Computed values

At the LAK level, ordered FrAg2CuTe0.5S1.5 in Cm, #8 (remark: doubtful: it includes the strain energy of another functional's geometry) shows an enthalpy of mixing ΔH_mix from the C2/m end members FrAg2CuTe2 and FrAg2CuS2 of 5.813 meV atom⁻¹.